Simulation summary

formula; system; functional; remark; result
a 4-atom Sn cluster on bare α-Al2O3(0001); lowest form found, unreacted with the surface; DFT (PBEsol); "the same calculation in r2SCAN+rVV10 missed its lab check; the program warned about an electronic state; the flat form isn't level"; binding energy per atom against free atoms (positive if bound) 3.12 eV
Sn_2 on single-layer WSe₂; lowest-energy geometry found, no chemical reaction with the support; DFT (PBEsol); "the same calculation in r2SCAN+rVV10 missed its lab check; the program warned about an electronic state"; binding energy per atom against free atoms (positive if bound) 1.97 eV
cluster of 4 Mo atoms on the bare monoclinic HfO₂(1̄11) surface; lowest-energy geometry found, no chemical reaction with the support; HSE06+D3(BJ)//r2SCAN+rVV10; "the same calculation in r2SCAN+rVV10 missed its lab check; the program warned about an electronic state"; "binding energy per atom against free atoms (positive if bound) 3.30 eV; energy to split into adsorbed clusters of 2 and 2 atoms 2.71 eV"
a 3-atom Sn cluster on bare θ-TaN(0001), ending in Ta; lowest form found, unreacted with the surface; DFT (PBEsol); "the same calculation in r2SCAN+rVV10 missed its lab check; the program warned about an electronic state"; binding energy per atom against free atoms (positive if bound) 5.02 eV
Ni_6 on clean AlN(101̄0); lowest-energy geometry found, no chemical reaction with the support; rev-vdW-DF2; "the same calculation in r2SCAN+rVV10 missed its lab check; the program warned about an electronic state"; binding energy per atom against free atoms (positive if bound) 3.82 eV
a 6-atom Ni cluster on a free monolayer of MoS2, with one top S in 16 missing; lowest form found, unreacted with the surface; HSE06+D3(BJ)//r2SCAN+rVV10; "the same calculation in r2SCAN+rVV10 missed its lab check; the program warned about an electronic state"; binding energy per atom against free atoms (positive if bound) 2.89 eV
Ta_4 on clean Si(100)-p(2×2) with buckled dimers; lowest-energy geometry found, no chemical reaction with the support; HSE06+D3(BJ)//r2SCAN+rVV10; "the same calculation in r2SCAN+rVV10 missed its lab check; an atom lies within the surface; the program warned about an electronic state; the flat form isn't level"; binding energy per atom against free atoms (positive if bound) 7.22 eV
Ni_3 cluster on α-cristobalite SiO₂(101) functionalized with F at 4.9 per nm²; lowest-energy geometry found, no chemical reaction with the support; rev-vdW-DF2; "the same calculation in r2SCAN+rVV10 missed its lab check; an atom lies within the surface; rests on an intact structure that is metastable against reacting with the surface; the program warned about an electronic state"; binding energy per atom against free atoms (positive if bound) 2.15 eV